First-principles data

| Compound | Space group | Case | Method | Remark | Result |
|---|---|---|---|---|---|
| cubic HfPtSi | No. 216 | +1% uniaxial strain along [001] | DFT-r2SCAN | - | calculated lowest direct bandgap 2.466 eV |
| rhombohedral GeSi₂Sn₂ | No. 166 | +0.8% biaxial strain in the (0001) plane | DFT-r2SCAN | - | calculated band gap 0.00 eV |
| rhombohedral BeS₃Se₂Zn₄ | No. 160 | - | MACE-MPA-0 (machine-learned potential) | without LO-TO splitting | highest-frequency Γ mode without LO–TO splitting 524 1/cm |
| tetragonal BiBrCa₄S₂ | No. 139 | - | DFT-r2SCAN | - | mean high-frequency relative permittivity 5.815; static refractive index n(0) averaged over directions 2.412 |